{"compound": "PtCu4Zn3", "space_group": "Pmma", "method": "DFT (r2SCAN)", "states at the Fermi level [per eV per atom]": 0.28}
{"compound": "V3OF11", "space_group": "P1, no. 1", "method": "hybrid DFT (HSE06)", "sizes of the largest moments within atomic spheres (V) [μB]": 0.74}
{"compound": "BaCa6V4O17", "space_group": "R-3m, no. 166", "method": "DFT (r2SCAN)", "electron mass (in the ab plane) [m_e]": 29}
{"compound": "TlCu(SO4)(OH)", "space_group": "P21/m", "method": "r2SCAN+U+rVV10", "Curie temperature [K]": 0.77, "mean field temperature [K]": 8.0, "Curie Weiss temperature [K]": 8.0, "magnon bandwidth [meV]": 10}
{"compound": "ScRuIrSi2", "space_group": "I-4m2", "method": "DFT (r2SCAN)", "states at Fermi level with spin-orbit coupling [per eV per atom]": 0.31, "cohesive energy with spin-orbit coupling [eV/atom]": 6.14}
{"compound": "SrAgF4", "space_group": "C2/m", "method": "DFT (r2SCAN)", "nearest neighbours (Ag–F) [Å]": 2.10, "nearest neighbours (Sr–F) [Å]": 2.48}
{"compound": "C6H8Cl8N4Pt", "space_group": "Pnnm, no. 58", "method": "r2SCAN+rVV10", "electrons per atom (filled shells, H 1s)": 0.6, "band centre from the valence band top (filled shells, H 1s) [eV]": -7.26, "electrons per atom (filled shells, Cl 3p)": 5.3, "band centre from the valence band top (filled shells, Cl 3p) [eV]": -2.00}
{"compound": "C2H2CuN3", "space_group": "P-1", "method": "r2SCAN+rVV10", "elastic constant (C45) [GPa]": -11.5, "elastic constant (C46) [GPa]": -5.3, "elastic constant (C56) [GPa]": -9.3}
{"compound": "KNa2SbBr6", "space_group": "R3, no. 146", "method": "r2SCAN+rVV10 shifted to the HSE06 gap", "refractive index at long wavelengths": 1.95, "electronic permittivity": 3.80, "refractive index at 589 nm": 2.05, "birefringence at long wavelengths": 0.006, "birefringence at 589 nm": 0.010, "Abbe number": 13}
{"compound": "Ti2VCu", "space_group": "P4/mmm", "method": "DFT (r2SCAN)", "states at the Fermi level [per eV per atom]": 0.75}
{"compound": "HfTeSe", "space_group": "P3m1", "method": "r2SCAN+rVV10", "mean Bader basin volume (Hf) [Å³]": 13.9, "mean Bader basin volume (Te) [Å³]": 37.8, "mean Bader basin volume (Se) [Å³]": 32.4}
{"compound": "CaGeO2(OH)2", "space_group": "Cc, no. 9", "method": "DFT (r2SCAN)", "field gradient Vzz (Ca) [×10²¹ V/m²]": 1.23, "field gradient's asymmetry (Ca)": 0.79, "quadrupole coupling size (Ca) [MHz]": 1.21, "highest NQR line (Ca) [MHz]": 0.242, "field gradient Vzz (Ge) [×10²¹ V/m²]": -8.22, "field gradient's asymmetry (Ge)": 0.72}